Simulation summary

formula, system, method, "nearest-neighbour Re–O distance, charge state +2 [Å]", off-center displacement of Re (charge state +2) [Å], "nearest-neighbour Re–O distance, charge state +1 [Å]", off-center displacement of Re (charge state +1) [Å], "nearest-neighbour Re–O distance, charge state 0 [Å]", off-center displacement of Re (charge state 0) [Å]
normal spinel Al2MgO4, Re_Al defect, r²SCAN, 1.97, 0.00, 2.03, 0.00, 2.08, 0.00